Simulation summary

Q: What does r²SCAN give for tetragonal NaTl2SbO4 in I-4, #82 (remark: doubtful: it relaxed to a cell whose proportions differ from the given one's by over 8%)?
A: The harmonic average of the effective mass of holes over crystal directions is 2.322 m0.

Q: What does PBEsol give for monoclinic Al6GaIn3As6Sb4 in C2, #5 (+1% [100] uniaxial strain)?
A: The harmonic average of the effective mass of holes over crystal directions is 0.121 m0, the strain energy is 0.475 meV atom⁻¹ and the axial stress under uniaxial loading (tensile positive) is 0.584 GPa.

Task: estimate the r²SCAN+D3(BJ) result for POCl3 in Pmn21 (remark: doubtful).
Answer: harmonic average of the effective mass of holes over crystal directions 2.530 m0

Q: What does r²SCAN give for orthorhombic ordered Cd0.6Hg0.4S in Imm2, #44 ((001) biaxial strain, ε = +0.75%)?
A: The harmonic average of the effective mass of holes over crystal directions is 0.240 m0, the strain energy is 0.318 meV atom⁻¹ and the mean biaxial stress (tension positive) is 0.317 GPa.

Task: estimate the GLLB-SC result for monoclinic ordered Zn0.5Hg0.5S in P21/m, #11 (using the CdHgS2 cell parameters).
Answer: harmonic average of the effective mass of holes over crystal directions 0.424 m0

Task: estimate the GLLB-SC result for monoclinic Pb3Sb2O8 in C2/m, #12.
Answer: harmonic average of the effective mass of holes over crystal directions 1.645 m0

Q: What does optB88-vdW give for InAlPAs in P3m1?
A: The harmonic average of the effective mass of holes over crystal directions is 0.137 m0, the Hill-averaged shear modulus G_H is 33.35 GPa, the E_VRH is 84.87 GPa, the C11 is 108.8 GPa and the C12 is 42.14 GPa.

Task: estimate the r²SCAN result for rhombohedral Ag3GeF7 in R3m, #160 (uniaxial ε_[11-20] = +3%, ε_⊥ = 0) (remark: doubtful).
Answer: harmonic average of the effective mass of holes over crystal directions 3.553 m0

Q: What does r²SCAN give for rhombohedral NiSrH6 in R-3m, #166?
A: The harmonic average of the effective mass of holes over crystal directions is 0.521 m0 and the median photon energy hν for optical transitions is 5.306 eV.

Task: estimate the r²SCAN result for cubic AgSrBaP in F-43m, #216.
Answer: harmonic average of the effective mass of holes over crystal directions 0.257 m0 and median photon energy hν for optical transitions 1.400 eV

Task: estimate the mBJ result for tetragonal SnZrSi2O8 in I-4, #82 ((001) biaxial strain, ε = +1.5%) (remark: doubtful).
Answer: harmonic average of the effective mass of holes over crystal directions 2.030 m0

Q: What does r²SCAN give for pyrochlore KTO?
A: The harmonic average of the effective mass of holes over crystal directions is 1.363 m0.